We ran DFT-LDA on interstitial N in Ta2S (Pbcm) and found that its binding energy (BE) of one additional N atom is 1.89 eV, its excess volume of the cell with one added N atom over the pristine cell is 4.9 Å³ and its M_tot(host cell + one N atom) − M_tot(host cell) is 0.00 μ_B.
When the N_i defect in La8Ge5Bi (I-4) is calculated with r2SCAN meta-GGA, the binding energy (BE) of one additional N atom is 1.29 eV, the excess volume of the cell with one added N atom over the pristine cell is 10.0 Å³ and the M_tot(host cell + one N atom) − M_tot(host cell) is 1.67 μ_B.
We ran r2SCAN meta-GGA on interstitial N in Ti5TaC5 (C2/m) and found that its binding energy (BE) of one additional N atom is 4.12 eV, its excess volume of the cell with one added N atom over the pristine cell is -0.7 Å³ and its M_tot(host cell + one N atom) − M_tot(host cell) is 0.00 μ_B.
We ran r2SCAN meta-GGA on the N_i defect in NiCu15 (P-6m2) and found that its binding energy (BE) of one additional N atom is -1.26 eV, its excess volume of the cell with one added N atom over the pristine cell is 9.3 Å³ and its M_tot(host cell + one N atom) − M_tot(host cell) is 0.00 μ_B.
When the N_i defect in Ca5Al9 (R-3m) is calculated with r2SCAN meta-GGA, the binding energy (BE) of one additional N atom is 1.67 eV, the excess volume of the cell with one added N atom over the pristine cell is -2.8 Å³ and the M_tot(host cell + one N atom) − M_tot(host cell) is 0.00 μ_B.
We ran r2SCAN meta-GGA on interstitial N in Pd7Au5 (C2/m) and found that its binding energy (BE) of one additional N atom is -1.64 eV, its excess volume of the cell with one added N atom over the pristine cell is 11.0 Å³ and its M_tot(host cell + one N atom) − M_tot(host cell) is 0.00 μ_B.
We ran r2SCAN meta-GGA on interstitial N in Mg2Ag3Ga (Cmmm) and found that its binding energy (BE) of one additional N atom is -0.47 eV, its excess volume of the cell with one added N atom over the pristine cell is 7.5 Å³ and its M_tot(host cell + one N atom) − M_tot(host cell) is 0.00 μ_B.
We ran r2SCAN meta-GGA on interstitial N in L12 ScAl3 (Pm-3m) and found that its binding energy (BE) of one additional N atom is 0.59 eV, its excess volume of the cell with one added N atom over the pristine cell is 5.4 Å³ and its M_tot(host cell + one N atom) − M_tot(host cell) is 0.00 μ_B.
We ran DFT-LDA on the N_i defect in Pt5Te4 (P21/c) and found that its binding energy (BE) of one additional N atom is -2.86 eV, its excess volume of the cell with one added N atom over the pristine cell is 10.5 Å³ and its M_tot(host cell + one N atom) − M_tot(host cell) is 0.00 μ_B.